compound & symmetry & system & functional & result \\
\hline
tetragonal Ti2ScKO6 & #121 & - & DFT (PBE) & V/N 11.3 Å³ per atom \\
Li2AuSn & F-43m & +2.4% biaxial strain in the (111) plane & rev-vdW-DF2 & D(E) averaged from about 0.2 eV below to about 0.2 eV above EF 0.265 states/eV per atom; average Fermi velocity 10.14 10⁵ m/s; ΔE vs. the undeformed cell 8.228 meV atom⁻¹; average in-plane stress (tensile positive) 2.971 GPa \\